Relaxed structures from a DFT study of Mn on B's site at the B core of the 30° Shockley partial in BP (F-43m)

They can include metastable forms and reference structures, such as a clean host or a free molecule. Learned potentials proposed many of the starting structures, and made any amorphous part.

The defect in the dipole's cell (B287MnP288, net moment 4 μB), relaxed in r2SCAN:
576
Lattice="17.1489 -15.7539 0.7958 16.2748 15.7539 -0.6512 0 0 12.8304" pbc="T T T"
P 10.004 7.533 -0.243
B 11.876 8.185 -0.156
B 22.994 8.191 -0.199
P 13.77 4.907 -0.101
P 19.335 4.909 -0.079
B 15.624 5.56 -0.08
B 21.171 5.574 -0.12
P 15.607 7.524 -0.096
P 21.154 7.527 -0.135
B 17.46 8.176 -0.091
P 17.466 10.139 -0.074
P 11.891 10.161 -0.141
B 13.766 10.806 -0.084
B 19.316 10.791 -0.091
P 17.545 2.288 -0.008
B 13.818 2.942 -0.046
B 19.379 2.948 -0.03
P 13.811 12.774 -0.027
P 19.342 12.753 -0.042
B 15.686 13.43 0
P 10.335 -0.367 0.145
P 15.795 -0.333 0.089
P 21.321 -0.325 0.114
B 12.128 0.313 0.076
B 17.627 0.324 0.073
B 23.128 0.351 0.106
B 10.367 -2.343 0.241
B 21.455 -2.294 0.236
P 23.41 -5.566 0.373
B 8.578 -5.025 0.375
P 8.58 -3.114 0.371
P 25.28 -2.897 0.437
P 6.719 -5.627 0.464
B 25.284 -4.889 0.468
B 4.905 -2.346 0.567
B 27.197 -2.257 0.714
P 4.959 -0.353 0.698
B 3.178 0.332 0.777
P 32.959 -0.336 0.907
B 31.139 0.337 0.942
P 3.363 2.309 0.952
B 5.264 2.95 1.029
P 27.342 -0.28 1.05
P 5.304 4.919 1.101
B 27.594 3.027 1.219
P 27.616 4.969 1.251
B 7.187 5.546 1.258
B 9.069 8.202 1.33
P 9.145 2.239 1.431
P 25.759 2.407 1.422
P 10.963 4.898 1.425
B 23.921 5.639 1.389
P 23.916 7.568 1.388
B 11.003 2.927 1.491
B 22.129 2.974 1.525
P 16.559 4.906 1.534
P 22.099 4.935 1.477
B 12.825 5.558 1.483
B 18.404 5.561 1.524
P 12.813 7.529 1.463
P 18.385 7.521 1.509
B 14.677 8.18 1.503
B 20.229 8.176 1.48
P 14.689 10.147 1.521
P 20.23 10.13 1.495
B 16.55 10.8 1.539
P 7.674 -0.541 1.595
P 14.763 2.286 1.585
P 20.307 2.297 1.582
B 16.605 2.943 1.584
P 16.591 12.766 1.592
B 18.448 13.424 1.587
P 14.966 -13.433 1.74
B 16.823 -12.772 1.737
P 13.027 -0.342 1.714
P 18.553 -0.332 1.697
P 24.054 -0.281 1.727
B 9.385 0.291 1.715
B 14.857 0.323 1.685
B 20.368 0.33 1.681
P 16.866 -10.808 1.8
B 18.726 -10.156 1.821
B 13.184 -10.138 1.847
P 18.742 -8.19 1.848
B 15.033 -7.53 1.841
P 15.018 -5.571 1.833
B 16.861 -4.916 1.826
P 11.289 -2.978 1.848
P 16.818 -2.953 1.783
B 13.113 -2.305 1.79
B 18.658 -2.297 1.786
P 13.189 -8.184 1.868
B 20.605 -7.54 1.892
P 20.596 -5.57 1.879
B 11.319 -4.935 1.885
B 22.457 -4.91 1.941
P 22.422 -2.937 1.883
B 24.275 -2.243 1.948
P 24.352 -8.218 2.035
B 9.495 -7.556 1.967
P 9.49 -5.617 1.973
B 7.649 -2.436 1.962
B 25.747 0.541 1.983
P 26.231 -5.563 2.106
B 5.797 -4.978 2.091
P 5.81 -3.035 2.122
B 28.114 -4.926 2.246
P 28.15 -2.951 2.305
B 6.029 0.295 2.273
B 30.054 -2.314 2.38
P 2.269 -0.343 2.361
B 0.455 0.332 2.399
P 30.241 -0.333 2.532
B 28.459 0.338 2.592
P 6.214 2.258 2.625
P 28.512 2.333 2.76
B 8.132 2.865 2.941
P 8.133 4.866 2.906
B 26.697 5.622 2.878
B 24.835 3.125 2.985
P 24.835 5.028 2.974
B 10.006 5.543 2.995
P 10.006 7.531 2.964
B 22.994 8.2 3.013
P 11.962 2.275 3.143
P 23.053 2.338 3.13
P 13.768 4.905 3.108
P 19.334 4.912 3.131
B 15.623 5.559 3.129
B 21.171 5.578 3.088
P 15.607 7.524 3.112
P 21.154 7.533 3.074
B 11.877 8.185 3.051
B 17.461 8.177 3.116
P 17.469 10.142 3.133
P 11.893 10.161 3.066
B 13.767 10.805 3.126
B 19.322 10.795 3.116
P 17.544 2.289 3.202
B 13.813 2.94 3.165
B 19.377 2.951 3.18
P 13.813 12.772 3.183
P 19.357 12.759 3.163
B 15.685 13.429 3.211
P 17.729 -13.438 3.328
P 15.8 -0.333 3.3
P 21.294 -0.319 3.307
B 12.07 0.314 3.306
B 17.624 0.325 3.286
B 23.082 0.355 3.264
B 14.074 -12.761 3.371
B 19.601 -12.777 3.357
P 14.101 -10.8 3.429
P 19.65 -10.812 3.425
B 15.95 -10.148 3.414
P 15.96 -8.185 3.44
B 17.812 -7.533 3.447
P 17.799 -5.569 3.439
B 14.089 -4.918 3.437
P 14.049 -2.958 3.397
P 19.608 -2.952 3.414
B 15.881 -2.297 3.375
B 21.453 -2.283 3.441
P 10.234 -0.373 3.375
B 21.524 -10.168 3.488
P 10.425 -8.196 3.544
P 21.544 -8.193 3.511
B 12.265 -7.533 3.484
P 12.252 -5.581 3.477
B 19.651 -4.916 3.463
B 10.352 -2.328 3.453
B 23.415 -7.543 3.605
P 23.419 -5.555 3.576
B 8.552 -4.956 3.59
P 8.54 -2.997 3.587
P 25.304 -2.877 3.622
P 6.713 -5.612 3.677
B 25.294 -4.876 3.662
B 4.938 -2.349 3.773
B 27.237 -2.267 3.905
P 5.079 -0.371 3.88
B 25.801 0.538 3.884
B 3.25 0.322 3.956
P 27.49 -0.297 4.149
P 32.957 -0.337 4.132
B 31.145 0.334 4.168
P 3.377 2.303 4.151
B 5.271 2.942 4.226
P 5.309 4.916 4.303
B 27.619 3.033 4.394
P 27.626 4.972 4.448
P 25.794 2.403 4.475
B 7.19 5.546 4.463
B 9.069 8.206 4.534
P 9.119 2.23 4.647
P 10.957 4.893 4.635
B 23.926 5.63 4.601
P 23.918 7.565 4.6
B 10.99 2.919 4.701
B 22.13 2.979 4.731
P 16.559 4.907 4.743
P 22.099 4.937 4.686
B 12.822 5.555 4.691
B 18.403 5.562 4.733
P 12.813 7.526 4.671
P 18.384 7.521 4.718
B 14.677 8.178 4.711
B 20.227 8.176 4.69
P 14.69 10.145 4.729
P 20.226 10.129 4.706
B 16.552 10.799 4.746
P 24.184 -0.264 4.792
P 14.766 2.287 4.792
P 20.31 2.299 4.792
B 16.606 2.944 4.793
P 16.596 12.765 4.797
B 18.454 13.424 4.79
B 16.825 -12.77 4.948
P 13.043 -0.341 4.906
P 18.56 -0.33 4.91
B 14.865 0.324 4.885
B 20.38 0.333 4.891
P 14.97 -13.434 4.951
P 16.867 -10.806 5.008
B 18.728 -10.152 5.029
B 15.035 -7.528 5.049
P 15.02 -5.569 5.042
B 16.864 -4.914 5.034
P 11.292 -2.978 5.048
P 16.82 -2.952 4.992
B 13.116 -2.305 4.993
B 18.662 -2.294 4.995
B 9.277 0.28 4.985
B 13.19 -10.134 5.05
P 13.192 -8.181 5.075
P 18.745 -8.185 5.055
B 20.608 -7.534 5.099
P 20.604 -5.562 5.085
B 11.321 -4.936 5.086
B 22.468 -4.899 5.144
P 22.443 -2.922 5.08
B 24.308 -2.226 5.13
P 24.354 -8.216 5.24
B 9.497 -7.558 5.161
P 9.491 -5.619 5.16
P 26.233 -5.556 5.309
B 5.79 -4.979 5.306
B 7.622 -2.428 5.26
P 5.796 -3.04 5.351
B 28.115 -4.925 5.454
P 28.155 -2.951 5.515
P 2.3 -0.343 5.548
B 5.913 0.314 5.547
B 30.052 -2.313 5.591
B 0.486 0.332 5.591
P 7.614 -0.536 5.663
P 30.202 -0.328 5.75
B 28.383 0.352 5.793
P 6.189 2.271 5.848
P 28.489 2.333 5.962
P 8.127 4.871 6.116
B 26.705 5.615 6.079
B 8.121 2.875 6.153
B 24.891 3.013 6.151
P 24.865 4.965 6.162
B 10.003 5.546 6.203
P 10.004 7.535 6.171
B 22.992 8.198 6.218
P 11.97 2.276 6.348
P 23.082 2.334 6.321
P 13.77 4.907 6.316
P 19.336 4.911 6.339
B 15.623 5.561 6.337
B 21.171 5.576 6.296
P 15.606 7.525 6.321
P 21.154 7.53 6.282
B 11.877 8.184 6.258
B 17.46 8.177 6.326
P 17.465 10.14 6.343
P 11.894 10.159 6.273
B 13.768 10.804 6.332
B 19.315 10.792 6.326
B 23.204 0.381 6.406
P 17.546 2.289 6.411
B 13.818 2.943 6.372
B 19.38 2.949 6.389
P 13.818 12.771 6.39
P 19.341 12.754 6.375
B 15.692 13.43 6.417
P 17.738 -13.438 6.532
P 15.796 -0.333 6.512
P 21.372 -0.315 6.485
B 12.127 0.314 6.494
B 17.629 0.325 6.498
B 14.063 -12.765 6.578
B 19.608 -12.778 6.56
P 14.098 -10.802 6.636
P 19.653 -10.812 6.629
B 15.949 -10.148 6.622
P 15.961 -8.185 6.647
P 17.803 -5.566 6.645
B 14.087 -4.917 6.645
P 14.046 -2.956 6.605
P 19.621 -2.945 6.618
B 15.881 -2.296 6.584
B 21.475 -2.28 6.641
P 10.334 -0.367 6.562
B 21.527 -10.171 6.693
P 10.423 -8.192 6.75
P 21.546 -8.194 6.717
B 12.264 -7.533 6.69
B 17.814 -7.531 6.655
P 12.248 -5.579 6.685
B 19.658 -4.912 6.669
B 10.367 -2.342 6.657
B 23.417 -7.543 6.81
P 23.421 -5.554 6.782
B 8.577 -5.023 6.791
P 8.579 -3.113 6.787
P 25.307 -2.872 6.826
P 6.717 -5.622 6.881
B 25.294 -4.873 6.868
B 4.904 -2.345 6.985
B 27.23 -2.27 7.115
P 4.957 -0.352 7.115
B 3.176 0.333 7.195
P 32.978 -0.336 7.323
P 27.463 -0.303 7.381
B 31.17 0.336 7.355
P 3.363 2.309 7.368
B 5.263 2.95 7.444
P 5.304 4.92 7.516
B 27.617 3.026 7.615
P 27.625 4.969 7.658
B 7.186 5.548 7.672
B 9.067 8.208 7.742
P 9.144 2.239 7.846
P 25.79 2.405 7.75
P 10.962 4.899 7.841
B 23.935 5.622 7.785
P 23.922 7.558 7.793
B 25.845 0.513 7.92
B 11.002 2.928 7.907
B 22.147 2.973 7.931
P 22.109 4.933 7.888
B 12.824 5.56 7.899
B 18.405 5.561 7.941
P 12.812 7.531 7.88
P 18.385 7.521 7.926
B 14.676 8.181 7.92
B 20.23 8.176 7.897
P 14.687 10.149 7.939
P 20.23 10.13 7.911
P 7.673 -0.541 8.011
P 24.142 -0.304 8.041
P 14.764 2.287 8.001
P 20.326 2.297 7.995
B 16.607 2.943 8.001
P 16.56 4.906 7.951
B 16.549 10.801 7.957
P 16.59 12.766 8.011
B 18.447 13.425 8.005
P 13.027 -0.342 8.131
P 18.592 -0.33 8.109
B 9.384 0.291 8.131
B 14.858 0.323 8.103
B 20.435 0.332 8.088
P 14.971 -13.433 8.154
B 16.826 -12.77 8.152
P 16.868 -10.806 8.214
B 18.729 -10.155 8.235
P 15.021 -5.568 8.247
B 16.867 -4.913 8.24
P 16.827 -2.95 8.197
B 13.113 -2.305 8.206
B 18.672 -2.294 8.2
B 13.19 -10.136 8.258
P 13.192 -8.182 8.281
P 18.745 -8.187 8.262
B 15.036 -7.528 8.255
B 20.608 -7.538 8.306
P 20.602 -5.567 8.292
B 11.32 -4.936 8.299
P 11.289 -2.978 8.263
P 22.44 -2.936 8.29
P 24.351 -8.215 8.448
B 9.498 -7.558 8.379
P 9.491 -5.618 8.387
B 22.466 -4.909 8.352
B 7.648 -2.436 8.378
B 24.303 -2.255 8.352
P 26.229 -5.554 8.519
B 5.797 -4.979 8.508
P 5.809 -3.035 8.539
B 28.115 -4.928 8.66
P 28.155 -2.959 8.72
B 6.027 0.296 8.69
B 30.058 -2.313 8.795
P 2.267 -0.342 8.782
B 0.451 0.332 8.822
P 30.263 -0.332 8.94
B 28.48 0.335 8.975
P 6.213 2.259 9.041
P 28.506 2.33 9.175
P 8.131 4.867 9.321
B 26.706 5.618 9.288
B 8.131 2.866 9.357
B 24.864 3.096 9.386
P 24.849 5.009 9.37
B 10.004 5.546 9.41
P 10.003 7.535 9.38
B 23 8.186 9.425
P 23.071 2.345 9.547
P 13.768 4.906 9.523
P 19.341 4.909 9.544
B 15.622 5.56 9.544
B 21.179 5.572 9.502
P 15.606 7.525 9.528
P 21.158 7.527 9.489
B 11.874 8.188 9.468
B 17.461 8.178 9.532
P 17.468 10.142 9.55
P 11.888 10.165 9.486
B 13.763 10.808 9.544
B 19.322 10.795 9.532
P 11.961 2.275 9.558
P 17.553 2.288 9.615
B 13.813 2.94 9.58
B 19.389 2.947 9.593
P 13.806 12.776 9.604
P 19.357 12.758 9.579
B 15.679 13.431 9.631
P 17.726 -13.438 9.745
P 15.811 -0.332 9.711
P 21.378 -0.327 9.722
B 12.068 0.313 9.721
B 17.645 0.325 9.696
B 23.192 0.36 9.695
B 14.068 -12.759 9.786
B 19.598 -12.777 9.774
P 14.101 -10.797 9.844
P 19.648 -10.813 9.841
B 15.95 -10.147 9.829
P 14.052 -2.957 9.81
P 19.62 -2.949 9.827
B 15.886 -2.296 9.788
P 10.234 -0.374 9.79
B 21.522 -10.17 9.903
P 15.961 -8.183 9.855
P 21.541 -8.197 9.926
B 12.267 -7.533 9.897
B 17.813 -7.532 9.862
P 12.254 -5.58 9.891
P 17.802 -5.567 9.853
B 14.091 -4.917 9.851
B 19.657 -4.917 9.877
B 10.352 -2.329 9.868
B 21.477 -2.295 9.857
P 10.428 -8.198 9.956
B 23.412 -7.547 10.019
P 23.413 -5.562 9.994
B 8.553 -4.96 10.004
P 8.54 -2.999 10.002
Mn 25.457 0.546 9.985
P 6.716 -5.62 10.09
B 25.284 -4.881 10.082
P 25.293 -2.883 10.056
B 4.938 -2.349 10.189
B 27.232 -2.284 10.314
P 5.078 -0.372 10.297
B 3.248 0.322 10.374
P 27.475 -0.322 10.502
P 32.94 -0.336 10.558
B 31.119 0.335 10.597
P 3.375 2.302 10.567
B 5.27 2.941 10.641
P 5.307 4.915 10.719
B 27.629 3.062 10.822
P 27.639 4.99 10.866
B 7.188 5.545 10.878
P 25.79 2.543 10.993
P 10.956 4.894 11.05
B 23.937 5.606 11.017
P 23.924 7.548 11.013
B 9.066 8.206 10.952
P 9.119 2.23 11.062
B 10.99 2.919 11.116
P 22.106 4.928 11.102
B 12.821 5.556 11.106
B 18.406 5.56 11.146
P 12.811 7.528 11.086
P 18.385 7.52 11.132
B 14.676 8.179 11.126
B 20.229 8.173 11.103
P 14.688 10.147 11.144
P 20.227 10.127 11.12
P 14.767 2.286 11.204
P 20.319 2.295 11.207
B 16.609 2.943 11.204
B 22.141 2.969 11.156
P 16.561 4.906 11.156
B 16.551 10.799 11.162
P 16.593 12.765 11.213
B 18.452 13.424 11.206
P 13.044 -0.342 11.318
P 18.58 -0.332 11.316
B 14.867 0.323 11.295
B 20.414 0.329 11.303
P 14.956 -13.434 11.369
B 16.816 -12.772 11.365
P 16.862 -10.809 11.424
B 18.722 -10.158 11.445
B 16.866 -4.912 11.448
P 16.824 -2.95 11.405
B 13.116 -2.305 11.406
B 18.667 -2.296 11.408
B 9.277 0.28 11.399
B 13.197 -10.119 11.466
P 13.197 -8.173 11.49
P 18.739 -8.193 11.471
B 15.039 -7.522 11.464
B 20.599 -7.547 11.515
P 15.022 -5.566 11.456
P 20.591 -5.581 11.502
B 11.322 -4.938 11.501
P 11.293 -2.98 11.462
P 22.417 -2.971 11.51
P 24.086 -0.382 11.466
B 9.498 -7.563 11.575
P 9.492 -5.622 11.574
B 22.445 -4.932 11.565
B 24.265 -2.313 11.597
P 24.351 -8.217 11.656
P 26.224 -5.557 11.731
B 5.793 -4.984 11.719
B 7.623 -2.429 11.674
P 5.797 -3.043 11.765
B 28.104 -4.921 11.877
P 28.137 -2.943 11.939
B 30.031 -2.308 12.011
P 2.295 -0.343 11.966
B 0.476 0.331 12.01
B 5.915 0.313 11.962
P 7.615 -0.537 12.077
P 30.133 -0.321 12.177
B 28.274 0.368 12.232
P 6.19 2.271 12.263
P 28.464 2.341 12.391
P 8.127 4.87 12.531
B 26.701 5.615 12.502
B 8.121 2.874 12.568
B 24.869 3.027 12.646
P 24.853 4.973 12.617
B 10.003 5.545 12.618
P 11.971 2.276 12.761
P 23.068 2.316 12.76
P 17.733 -13.439 12.947
B 14.049 -12.767 12.999
B 19.605 -12.78 12.976
P 19.65 -10.815 13.045
B 15.945 -10.151 13.039
P 14.046 -2.957 13.019
P 19.608 -2.954 13.037
B 15.88 -2.297 12.996
P 14.092 -10.801 13.053
B 21.524 -10.174 13.109
P 15.957 -8.187 13.063
P 21.541 -8.2 13.133
B 12.264 -7.533 13.107
B 17.81 -7.535 13.071
P 12.248 -5.579 13.101
P 17.798 -5.571 13.062
B 14.086 -4.917 13.06
B 19.65 -4.92 13.086
P 10.421 -8.193 13.168
B 23.412 -7.55 13.229
